DFT results

* metallic rhodium (Fm3̄m), Mo diffusion via vacancies, substituting for Rh, as a complex with a vacant Rh site: r2SCAN meta-GGA (remark: not checked against measurements; a lower, disordered structure isn't counted) 3D migration barrier 2.04 eV, energy of the highest solute–vacancy exchange transition state above the lowest-energy solute–vacancy pair 2.04 eV, solute–vacancy binding enthalpy at 0 K (positive when the pair is bound) -0.06 eV
* baddeleyite-type hafnium dioxide, Naᵢ diffusion, path: the lowest for long-range travel within one plane, charge +1: r2SCAN meta-GGA (remark: not checked against measurements) diffusion barrier 2.69 eV
* tantalum mononitride (P6̄m2), Al diffusion via vacancies, substituting for N, as a complex with a vacant N site: HSE06 on r²SCAN geometries (remark: not checked against measurements; an upper bound; a hybrid on so coarse a k-mesh is unreliable in a metal; activation energies built on it missed their lab check) barrier to migration parallel to the (001) plane 4.38 eV
* divanadium nitride (P3̄1m), Ruᵢ diffusion: HSE06 on r²SCAN geometries (remark: not checked against measurements; a hybrid on so coarse a k-mesh is unreliable in a metal) barrier to migration parallel to the (001) plane 2.12 eV
* Al3Ir (P63/mmc), interstitial Ir: RPBE (remark: the same calculation in r2SCAN missed its lab check on diffusion in compounds; a lower path may exist; may depend on the cell's size; may not be converged with the cell's size; the crystal distorts easily, so it may depend on the cell) basal-plane migration energy 1.14 eV, migration barrier along c 2.07 eV, c-direction migration barrier Em (reference: lowest metastable intermediate on the path) 1.54 eV
* diffusion of the interstitial N along the (211) twin boundary in θ-CuAl2: RPBE (remark: not checked against measurements) migration barrier Em, [011̄] direction 1.45 eV, in-plane migration barrier perpendicular to [011̄] 1.45 eV, migration barrier along the easiest direction, referenced to bulk -0.04 eV, migration barrier in the easiest direction minus the bulk's, plus the segregation energy -0.29 eV
* cobalt monosilicide (P2₁3), V_Co-V_Si divacancy: DFT (PBEsol) (remark: the same calculation in r2SCAN missed its lab check on diffusion in compounds; a lower path may exist) diffusion barrier 1.42 eV, activation energy for diffusion (formation + migration), stoichiometric crystal at 300 °C 4.39 eV
* body-centered cubic molybdenum, V_Mo migration, path: a nearest-neighbour hop: DFT (PBEsol) diffusion barrier 1.29 eV
* c-silicon, Bᵢ diffusion, path: the lowest for long-range travel, charge +1: HSE06 hybrid DFT diffusion barrier 0.76 eV
* C54 TiSi2 (Fddd), O migration by the interstitial mechanism, path: the lowest for long-range travel along one line: DFT (PBEsol) (remark: not checked against measurements) diffusion barrier 0.41 eV
* Ti5Si3 (P63/mcm), Na migration by the interstitial mechanism: RPBE on r²SCAN geometries (remark: not checked against measurements) activation energy for migration in the [001] direction 0.69 eV, upper-bound activation energy for migration in three dimensions 3.94 eV, E_sol of Na at the highest saddle point (μ_Na = E_bulk) 4.40 eV
* zinc-blende SiGe, Hfᵢ diffusion, an ordered alloy, path: the lowest for long-range travel, charge 0: r2SCAN meta-GGA (remark: a change of spin could lower the barrier; not checked against measurements) diffusion barrier 1.88 eV, pressure derivative of the migration barrier, dE_m/dP 12.9 Å^3, strain derivative of the migration barrier for biaxial strain in the (001) plane (tensile positive), minimum over orientations -103 meV/%, dE_m/dε for in-plane biaxial strain, (001) plane (ε > 0 in tension, max. over orientations) -61 meV/%, lowest (signed) strain coefficient of the migration energy among orientations, under uniaxial tension along [110] -110 meV/%, maximum strain derivative of the migration barrier over orientations, uniaxial stress along [110] (tensile strain positive) 11 meV/%
* fcc Ir (Fm-3m), Zn migration by the vacancy mechanism, path: the lowest for long-range travel, on Ir's site, paired with a vacancy of Ir: RPBE diffusion barrier 2.34 eV
* diamond (carbon), Clᵢ diffusion, path: the lowest for long-range travel, charge +1: HSE06 hybrid DFT diffusion barrier 0.82 eV
* TiAlN₂ (I4₁/amd), Zn diffusion via vacancies, ordered alloy, substitutional on the N site, paired with a N vacancy: r2SCAN meta-GGA (remark: not checked against measurements; activation energies built on it missed their lab check) 3D migration barrier 3.66 eV, energy of the highest solute–vacancy exchange transition state above the lowest-energy solute–vacancy pair 0.88 eV
* Si monovacancy on B20 RhSi(110) with Si termination, unreconstructed, termination with the lowest surface energy: r2SCAN meta-GGA (remark: this method missed its lab check on pure metals' adatoms; a lower path may exist) activation energy for migration across [001] 2.08 eV, ΔEf + ΔEm for diffusive transport perpendicular to [001], stoichiometric crystal at 300 °C 2.74 eV